We ran rev-vdW-DF2 on the reaction HCOOH* → HCOO* + H* on Ru(0001) precovered with 4.9 C2H5 per nm² (1.02 nm² cell) (remark: the layer has a lower arrangement that the search missed; the search may have missed a lower arrangement of the layer) and found that its O-H bond length in the transition state (breaking bond) is 1.30 Å, its abs(ν_imag) at the TS, rigid slab is 1079 cm⁻¹, its total net Bader charge of the adsorbed species in the TS geometry is -0.39 e and its zero-point vibrational energy correction to the forward reaction barrier is -0.15 eV. We ran rev-vdW-DF2 on the H2O(a) + O(a) → 2 OH(a) step on the HfN(100) slab with both Hf and N in the terminating layer and found that its O-H bond length in the transition state (breaking bond) is 0.98 Å, its d_TS(H-O), forming bond is 3.53 Å, its abs(ν_imag) at the TS, rigid slab is 85 cm⁻¹, its total net Bader charge of the adsorbed species in the TS geometry is -1.20 e and its zero-point vibrational energy correction to the forward reaction barrier is 0.00 eV. When the surface reaction CH3CH2OH(ads) + Cl(ads) → CH3CH2O(ads) + HCl(ads) on Mo(110) bearing 8.0 preadsorbed Cl per nm² (1.12 nm² cell) is calculated with rev-vdW-DF2 (remark: the barrier may be too high, as the path starts above the reactants' lowest state; the layer rearranges into a higher form than its reference, and a lower one may exist), the O-H bond length in the transition state (breaking bond) is 1.28 Å, the d_TS(H-Cl), forming bond is 1.51 Å, the abs(ν_imag) at the TS, rigid slab is 472 cm⁻¹, the total net Bader charge of the adsorbed species in the TS geometry is -0.62 e and the zero-point vibrational energy correction to the forward reaction barrier is -0.15 eV.